Simulation summary

crystal	case	functional	remark	quadrupole coupling C_Q of ¹⁷O [MHz]	field-gradient asymmetry η
amorphous InGaZnO4 of low density (5.53 g/cm³)	O atom (bonded to 1 In, 1 Ga and 2 Zn; to 1 In and 3 Zn without the defect; 3.56 Å from the defect) at interstitial H (charge -1; as a hydroxyl; nearest metals Zn at 2.4 Å, Zn at 2.6 Å, In at 2.8 Å, Zn at 3.2 Å and In at 3.3 Å)	r2SCAN meta-GGA	such values missed their lab check; a learned potential made the glass; metals trap two of the electrons, and in HSE06 such forms are almost never as stable as charge +1; the sign means little, as η is near 1	-3.31	0.99